First-principles data

tetragonal AgYLaMg(110) surface (P4mm), d_slab = 5.3 Å
functional: vdW-DF-C09
remark: doubtful: it includes the strain energy of another functional's geometry
surface energy: 1.19 J m-2

Pb5SnTe6 (C2/m), (010) surface, 6.8 Å film
functional: PET-OMat-S (machine-learned potential)
surface energy: 0.40 J m-2